DFT results

formula	case	functional	remark	log10 of the rate constant of crossing the barrier in s⁻¹ (from the adsorbed state, 400 °C)	log10 of the rate constant of crossing the barrier in s⁻¹ (from the adsorbed state, 600 °C)	log10 of the rate constant of crossing the barrier in s⁻¹ (from the adsorbed state, 800 °C)	log10 of the rate constant of crossing the barrier in s⁻¹ (from the adsorbed state, 1000 °C)
clean Si(001) 2×1	reaction PH3(g) → PH2* + H* (dissociative adsorption) at the two atoms of one dimer (bare Si and bare Si), periodic surface cell, 2.36 nm²	transition-state theory on HSE06-D3(BJ)//r2SCAN+rVV10	r2SCAN+rVV10 missed its lab check on barriers	7.1	8.4	9.2	9.7